| Crystal | Space group | Functional | Mean electron effective mass [electron masses] |
|---|---|---|---|
| KCoSnO₄ | P2/m, No. 10 | r2SCAN+U | 1.70 |
| LiBa₂CuAs₂ | P6̄m2, No. 187 | r2SCAN+rVV10 | 0.64 |
| Tl2Zr3OF12 | R-3m | r2SCAN | 33.00 |
| Li₅CrO₄ | P2/m, No. 10 | r2SCAN+U | 7.40 |